According to HSE06, a Si atom (bonded to 3 O at 1.63 to 1.64 Å and 1 Si at 2.38 Å; 1.4 Å from the defect's centre; 5.4 Å into the amorphous SiO2 from the interface) at an O vacancy (charge 0; 4.7 Å into the amorphous SiO2 from the interface) in a stack of SiO2 layer on the (110) surface of silicon (remark: one small model of the interface) has an intrinsic-atomic-orbital (IAO) charge of Si (ground state) of 1.37 e.